First-principles data

[SevenNet-0 (machine-learned potential)] Cd2Zn3Se4Te (R3m): bulk modulus = 48 GPa
[r²SCAN+D3(BJ)-ATM] Ca2ZrTiO6 (C2/m): lowest optical phonon at the zone centre (negative if imaginary) = 70.88 cm⁻¹, mean electronic relative permittivity = 4.837, long-wavelength refractive index (mean over directions) = 2.199
[vdW-DF-cx] YHBrI (P63mc), at a pressure of 2 GPa: volume = 22.3 Å³/atom
[PET-OMAD-S+D3(BJ) (machine-learned potential)] yttrium palladium phosphide YPdP (F-43m): bulk modulus = 119 GPa
[PBEsol] V-Pd-Cu compound VPd2Cu (P4/mmm): lowest optical phonon at the zone centre (negative if imaginary) = 108.8 cm⁻¹
[optPBE-vdW] Fe-Rh-Al compound FeRh3Al2 (P4/mmm), +3% [100] uniaxial strain: volume = 13.7 Å³/atom
[r2SCAN] ordered Ga0.4Al0.6N (R3m), biaxial ε_∥ = -3.6%, (0001) plane: volume = 10.2 Å³/atom
[r²SCAN50] CdHg3ZnS5 (R3m), at 2 GPa: calculated smallest direct gap = 3.400 eV
[SevenNet-0 (machine-learned potential)] K3F2Br (Immm), +4.5% [100] uniaxial strain: volume = 27.2 Å³/atom
[WC] BaSrHfPtO6 (Cm) (remark: doubtful: it includes the strain energy of another functional's geometry): formation energy = -2.54 eV/atom
[LDA] CdYAl (P63/mmc): formation energy = -0.46 eV/atom
[Hartree-Fock+SOC] cadmium mercury zinc sulfide CdHgZn2S4 (P-42m), shear strain of +3.6% between the [110] and [001] directions (remark: without LO-TO splitting): highest zone-center phonon frequency = 313 cm-1